Calculated properties

Q: What does DD-PBE0 on HSE06 geometries give for Ni on the Si site in 3C-SiC (3C polytype, charge 0, spin 1, about Cs symmetry, nucleus: C with 4 Si at 1.88 to 1.89 Å, 4.76 Å from the atom with the most spin, mean of 4 alike)?
A: The ¹³C isotropic hyperfine parameter a_iso is 5.62 MHz, the b(¹³C) (where A∥ = a + 2b) is 1.30 MHz and the spin-up minus spin-down electron count in the atom's Voronoi cell is 0.022 electrons.

Q: What does HSE give for Rh on C's site in C [Fd-3m] (charge 0, spin 1/2, about C3v symmetry, nucleus: C with 4 C at 1.52 to 1.55 Å, 2.26 Å from the atom with the most spin, mean of 3 alike)?
A: The ¹³C isotropic hyperfine parameter a_iso is 38.2 MHz, the b(¹³C) (where A∥ = a + 2b) is 3.09 MHz, the spin-up minus spin-down electron count in the atom's Voronoi cell is 0.028 electrons, the l = 0 projected spin population in the atom's PAW sphere is 0.005 electrons and the l = 1 component of the spin population in the atom's PAW sphere is 0.014 electrons.